DFT results

bare Ru(0001), band of the antisymmetric N-C stretch of CH3 bonded to N (mixed with the rock of CH3 bonded to N; one mode per cell) at the reacting site before the step NMe2* → MeN=CH2* + H* (earlier: NMe2 is adsorbed alone), 1.0 nm² cell / rev-vdW-DF2 (remark: such values missed their lab check in r2SCAN+rVV10) / ω<sub>harm</sub>: 1105 1/cm
GaAs (gallium(III) arsenide), Ga–N complex (Ga<sub>As</sub>–N<sub>As</sub>), charge -1, Cs symmetry, local vibrational mode: the highest of 3 / RPBE at r²SCAN's lattice (remark: the cell may be too small) / harmonic vibrational frequency (64-site supercell, single k-point): 484 1/cm
bare α-Al2O3(0001), band of the Al-N stretch of N bonded to Al and two C (mixed with the motion of the slab's own bonds; symmetric N-C stretch of CH3 bonded to N; one mode per cell) at the reacting site after the step SiMe2(NMe2)2 → SiMe2(NMe2)* + NMe2*, 1.4 nm² cell / DFT-PBEsol (remark: such values missed their lab check in r2SCAN+rVV10; other bonds also changed, which the equation doesn't show; the product may have lower forms; less sure, as it couples to atoms that were held) / ω<sub>harm</sub>: 636 1/cm
ordered Hf<sub>0.5</sub>Zr<sub>0.5</sub>O<sub>2</sub> (space group Pc, monoclinic), H–H complex (H<sub>i</sub>–H<sub>i</sub>), polar orthorhombic phase, Hf and Zr in alternate (001) planes, charge -2, C1 symmetry, local vibrational mode: the 3rd highest of 6 / PBEsol at r²SCAN's lattice / harmonic vibrational frequency (96-site supercell, single k-point): 1320 1/cm
HfO<sub>2</sub>(001) (monoclinic, hydroxylated, 7.6 bridging OH/nm²), band of the bend of OH bonded to two Hf (the 2nd highest in wavenumber of 3 such; 4 modes per cell), 1.1 nm² surface cell / rev-vdW-DF2 (remark: such values missed their lab check in r2SCAN+rVV10) / intensity-weighted band center in the harmonic approximation: 696 1/cm
HfSiO<sub>4</sub> (hafnium orthosilicate) (space group I4<sub>1</sub>/amd, tetragonal), B–Si complex (B<sub>Si</sub>–Si<sub>Hf</sub>), charge -2, Cs symmetry, local vibrational mode: the 2nd highest of 3, mostly of atoms other than the defect's B, in a phonon gap / DFT (r2SCAN) (remark: its lab check passed, but had no case like this) / harmonic vibrational wavenumber: 807 1/cm / harmonic wavenumber ν̃ after ¹¹B → ¹⁰B isotope substitution of the defect boron atom: 807 1/cm
monoclinic gallia, Be–Ti complex (Be<sub>Ga</sub>–Ti<sub>Ga</sub>), charge 0, at a 4-fold site of Ga and a 6-fold site of Ga, C1 symmetry, local vibrational mode: the only one / DFT (r2SCAN) (remark: its lab check passed, but had no case like this; may lie within the host's longitudinal optical band) / harmonic vibrational wavenumber: 819 1/cm
cubic Y2O3 (space group Ia-3), Hf on Y's site next to interstitial O, charge -1, C1 symmetry, local vibrational mode: the 3rd highest of 3, mostly of atoms other than the defect's O / HSE06 at r²SCAN's lattice (remark: its lab check passed, but had no case like this; may lie within the host's longitudinal optical band) / harmonic vibrational wavenumber: 628 1/cm